Calculated properties

When Sn2VS2Te2Se2 (C2/m, monoclinic) is calculated with rev-vdW-DF2, the mean distance from the V site to its 6 nearest neighbours is 2.584 Å.
When AuPd2Te6 (P-31c, trigonal) is calculated with SevenNet-l3i5 (machine-learned potential), the bulk modulus is 48 GPa.